Calculated properties

monoclinic Ca2Pd2Sn in C2/c, No. 15 by r2SCAN meta-GGA => cell volume per atom 22.8 Å³ per atom
monoclinic AlCrW2O8 in P2/c, No. 13 by HSE06 hybrid DFT => computed minimum vertical gap between the valence and conduction bands 1.42 eV
orthorhombic La3PaS7 in Cmcm, No. 63 by r2SCAN+rVV10 => ΔEf -2.27 eV/atom
monoclinic Ba4YCo3O12 in Cm, No. 8 by r2SCAN+U => number of electrons in occupied 5p states per Ba atom 5.9, band center ε_5p − E_VBM of occupied Ba states -10.84 eV, number of electrons in occupied 4d states per Y atom 1.4, band center ε_4d − E_VBM of occupied Y states -2.77 eV, number of electrons in occupied 3d states per Co atom 6.9, band center ε_3d − E_VBM of occupied Co states -3.97 eV
Ca2CuGa7 in P4mm by r2SCAN meta-GGA => cell volume per atom 18.9 Å³ per atom
orthorhombic BaEuMgSb2 in Cmc21, No. 36 by r2SCAN+rVV10 => Ba 5d partial density of states at the Fermi level per eV per Ba atom 0.020, Eu 5d partial density of states at the Fermi level per eV per Eu atom 0.020, Eu 4f partial density of states at the Fermi level per eV per Eu atom 0.39, Sb 5s partial density of states at the Fermi level per eV per Sb atom 0.00, Sb 5p partial density of states at the Fermi level per eV per Sb atom 0.017
Sr2ScTaO6 in C2/m by HSE06 hybrid DFT => computed VBM–CBM gap 5.01 eV
rhombohedral Li3CaCoN3 in R-3, No. 148 by r2SCAN meta-GGA => resistivity × MFP, worst axis 210 ×10⁻¹⁶ Ω m², charge-current spin polarization Pj 100 %
monoclinic Na3Mg2NpO6 in C2/m, No. 12 by r2SCAN+U => number of electrons in occupied 6d states per Np atom 1.7, band center ε_6d − E_VBM of occupied Np states -4.37 eV, number of electrons in occupied 5f states per Np atom 3.7, band center ε_5f − E_VBM of occupied Np states -1.70 eV, number of electrons in occupied 2p states per O atom 5.1, band center ε_2p − E_VBM of occupied O states -3.08 eV
LaFe3Al9 in C2/m by r2SCAN meta-GGA => mean Bader effective charge QB of La 1.25 e, mean Bader effective charge QB of Fe -1.71 e, mean Bader effective charge QB of Al 0.43 e
monoclinic Hg2SiF8 in C2/m, No. 12 by r2SCAN meta-GGA => hull distance 31 meV/atom, cohesive energy per atom 3.55 eV/atom, density ρ 6.57 g cm⁻³, heat of formation with spin-orbit effects included -2.389 eV/atom
orthorhombic OsOBr2 in Immm, No. 71 by r2SCAN+rVV10 shifted to the HSE06 gap => E_onset (direct absorption, α = 10/μm) 1.84 eV, theoretical maximum power conversion efficiency of a 0.5 μm thick solar cell from direct absorption 26.0 %
trigonal PaPdSi in P3m1, No. 156 by r2SCAN meta-GGA => ΔEf -0.75 eV/atom
Y4C2O in Imma by r2SCAN meta-GGA => minimum yttrium–carbon bond distance d_min 2.45 Å, minimum yttrium–oxygen bond distance d_min 2.51 Å
monoclinic COSCl2 in P21/c, No. 14 by r2SCAN+rVV10 shifted to the HSE06 gap => n∞ 1.83, electronic dielectric constant 3.36, real refractive index (589 nm) 1.87, long-wavelength refractive-index anisotropy 0.475, birefringence at 589 nm 0.523, Vd 29
orthorhombic V3Zn in Cmmm, No. 65 by r2SCAN meta-GGA => λ at the reflectance dip 430 nm, reflectance at the dip minimum 51 %